Calculations on polar orthorhombic (Pca21) Hf$_{0.5}$Zr$_{0.5}$O$_{2}$ with Ce on 12.5% of the cation sites (stress-free cell, one SQS of composition Hf$_{14}$Zr$_{14}$Ce$_{4}$O$_{64}$, uniform +P to -P reversal, polar ↔ spacer layers) with PBEsol (remark: not checked against measurements) yield a ΔE between final and initial polarization states, E$_{final}$ − E$_{initial}$, with dopants kept on their original sites of 4.7 meV per formula unit and a switched charge density along c divided by two (P$_{s}$) of 48.3 μC/cm2. With r2SCAN+rVV10, we obtain for polar Pca2₁ ZrO$_{2}$ with cation-site fractions of 3.12% Ga and 3.12% Nb (stress-free cell, one SQS of composition Zr$_{30}$GaNbO$_{64}$, uniform +P to -P reversal, polar ↔ spacer layers) (remark: not checked against measurements) a ΔE between final and initial polarization states, E$_{final}$ − E$_{initial}$, with dopants kept on their original sites of -1.2 meV per formula unit and a switched charge density along c divided by two (P$_{s}$) of 51.0 μC/cm2. With r2SCAN+rVV10, we obtain for polar orthorhombic (Pca21) Hf0.5Zr0.5O2 with Ta on 3.12% of the cation sites and N on 1.56% of the anion sites (stress-free, one quasi-random Zr16Hf15TaO63N cell, uniform polarization reversal with the polar and spacer layers swapping roles) (remark: not checked against measurements) a ΔE between final and initial polarization states, E$_{final}$ − E$_{initial}$, with dopants kept on their original sites of 6.1 meV per formula unit and a switched charge density along c divided by two (P$_{s}$) of 54.0 μC/cm2. With r2SCAN, we obtain for vacancy-compensated Sc-doped Pca2₁ ZrO$_{2}$, Sc on 6.25% of cation sites and vacancies on 1.56% of O sites ((111) thin film, in-plane biaxial strain +3%, one Zr$_{30}$Sc$_{2}$O$_{63}$ quasirandom supercell, homogeneous ferroelectric switching with the path passing through the tetragonal polymorph) (remark: not checked against measurements; the polar phase is strongly distorted; the tetragonal structure is distorted) a ΔE between final and initial polarization states, E$_{final}$ − E$_{initial}$, with dopants kept on their original sites of 11.1 meV per formula unit and a switched charge density along c divided by two (P$_{s}$) of 34.1 μC/cm2. With PBEsol, we obtain for polar Pca2₁ ZrO$_{2}$ with cation-site fractions of 3.12% Gd and 3.12% Ta (stress-free cell, one SQS of composition Zr$_{30}$GdTaO$_{64}$, uniform +P to -P reversal, polar ↔ spacer layers) (remark: not checked against measurements) a ΔE between final and initial polarization states, E$_{final}$ − E$_{initial}$, with dopants kept on their original sites of 0.0 meV per formula unit and a switched charge density along c divided by two (P$_{s}$) of 54.0 μC/cm2. Calculations on vacancy-compensated Mg-doped Pca2₁ ZrO$_{2}$, Mg on 9.38% of cation sites and vacancies on 4.69% of O sites (σ = 0, Zr$_{29}$Mg$_{3}$O$_{61}$ SQS (one configuration), homogeneous P reversal through P4_2/nmc) with r2SCAN+rVV10 (remark: not checked against measurements; a more distorted form of the stress-free polar phase is lower) yield a ΔE between final and initial polarization states, E$_{final}$ − E$_{initial}$, with dopants kept on their original sites of 13.8 meV per formula unit and a switched charge density along c divided by two (P$_{s}$) of 39.3 μC/cm2. With r2SCAN, we obtain for yttrium- and scandium-doped Pca2_1 HfO$_{2}$ with the two dopants on 3.12% and 3.12% of the cation sites respectively and 1.56% of the O sites vacant for charge compensation (stress-free cell, one SQS of composition Hf$_{30}$YScO$_{63}$, uniform +P to -P reversal, polar ↔ spacer layers) (remark: not checked against measurements) a ΔE between final and initial polarization states, E$_{final}$ − E$_{initial}$, with dopants kept on their original sites of 16.6 meV per formula unit and a switched charge density along c divided by two (P$_{s}$) of 48.7 μC/cm2. Calculations on Hf$_{0.5}$Zr$_{0.5}$O$_{2}$ with tungsten on 6.25% of its cation sites and charge-compensating vacancies on 3.12% of its cation sites, in the polar orthorhombic Pca2_1 phase (stress-free cell, one SQS of composition Zr$_{15}$Hf$_{14}$W$_{2}$O$_{64}$, uniform +P to -P reversal, polar ↔ spacer layers) with LDA (remark: not checked against measurements) yield a ΔE between final and initial polarization states, E$_{final}$ − E$_{initial}$, with dopants kept on their original sites of 8.2 meV per formula unit and a switched charge density along c divided by two (P$_{s}$) of 59.6 μC/cm2. With LDA, we obtain for polar orthorhombic (Pca21) ZrO2 with Y on 6.25% of the cation sites and Nb on 6.25% of the cation sites (stress-free, one quasi-random Zr28Y2Nb2O64 cell, uniform polarization reversal through the tetragonal structure) (remark: not checked against measurements) a ΔE between final and initial polarization states, E$_{final}$ − E$_{initial}$, with dopants kept on their original sites of -3.0 meV per formula unit and a switched charge density along c divided by two (P$_{s}$) of 56.1 μC/cm2. Calculations on vacancy-compensated Fe-doped Pca2₁ Hf$_{0.5}$Zr$_{0.5}$O$_{2}$, Fe on 6.25% of cation sites and vacancies on 1.56% of O sites (stress-free cell, one SQS of composition Hf$_{15}$Zr$_{15}$Fe$_{2}$O$_{63}$, uniform +P to -P reversal, polar ↔ spacer layers) with r2SCAN (remark: not checked against measurements) yield a ΔE between final and initial polarization states, E$_{final}$ − E$_{initial}$, with dopants kept on their original sites of 13.3 meV per formula unit and a switched charge density along c divided by two (P$_{s}$) of 46.3 μC/cm2. With LDA, we obtain for wurtzite AlN with La on 25% of the cation sites, with the dopants filling adjacent basal planes in turn (stress-free, Al36La12N48 cell, uniform polarization reversal through the layered hexagonal structure) (remark: not checked against measurements) a ΔE between final and initial polarization states, E$_{final}$ − E$_{initial}$, with dopants kept on their original sites of 0.9 meV per formula unit and a switched charge density along c divided by two (P$_{s}$) of 114.0 μC/cm2. Calculations on polar orthorhombic (Pca21) ZrO2 with Ta on 3.12% of the cation sites and N on 1.56% of the anion sites (stress-free, one quasi-random Zr31TaO63N cell, uniform polarization reversal with the polar and spacer layers swapping roles) with r2SCAN (remark: not checked against measurements) yield a ΔE between final and initial polarization states, E$_{final}$ − E$_{initial}$, with dopants kept on their original sites of 5.7 meV per formula unit and a switched charge density along c divided by two (P$_{s}$) of 51.8 μC/cm2. Calculations on polar Pca2₁ HfO$_{2}$ with cation-site fractions of 6.25% La and 6.25% Nb (stress-free cell, one SQS of composition Hf$_{28}$La$_{2}$Nb$_{2}$O$_{64}$, uniform +P to -P reversal, polar ↔ spacer layers) with r2SCAN+rVV10 (remark: not checked against measurements) yield a ΔE between final and initial polarization states, E$_{final}$ − E$_{initial}$, with dopants kept on their original sites of -2.7 meV per formula unit and a switched charge density along c divided by two (P$_{s}$) of 52.6 μC/cm2. Calculations on polar orthorhombic (Pca21) Hf0.5Zr0.5O2 with Ti on 6.25% of the cation sites ((111) film at -1% biaxial strain, one quasi-random Hf15Zr15Ti2O64 cell, uniform polarization reversal with the polar and spacer layers swapping roles) with LDA (remark: not checked against measurements) yield a ΔE between final and initial polarization states, E$_{final}$ − E$_{initial}$, with dopants kept on their original sites of -0.2 meV per formula unit and a switched charge density along c divided by two (P$_{s}$) of 59.6 μC/cm2. Calculations on polar orthorhombic (Pca21) Hf$_{0.5}$Zr$_{0.5}$O$_{2}$ with Ce on 9.38% of the cation sites (stress-free cell, one SQS of composition Zr$_{15}$Hf$_{14}$Ce$_{3}$O$_{64}$, uniform +P to -P reversal, polar ↔ spacer layers) with r2SCAN (remark: not checked against measurements) yield a ΔE between final and initial polarization states, E$_{final}$ − E$_{initial}$, with dopants kept on their original sites of 0.0 meV per formula unit and a switched charge density along c divided by two (P$_{s}$) of 47.6 μC/cm2. With PBEsol, we obtain for O-deficient orthorhombic Pca2_1 Hf$_{0.25}$Zr$_{0.75}$O$_{2}$ with uncompensated vacancies on 6.25% of the O sites (σ = 0, Zr$_{24}$Hf$_{8}$O$_{60}$ SQS (one configuration), homogeneous P reversal through P4_2/nmc) (remark: not checked against measurements; an electronic state is unsure) a ΔE between final and initial polarization states, E$_{final}$ − E$_{initial}$, with dopants kept on their original sites of 10.8 meV per formula unit and a switched charge density along c divided by two (P$_{s}$) of 57.7 μC/cm2.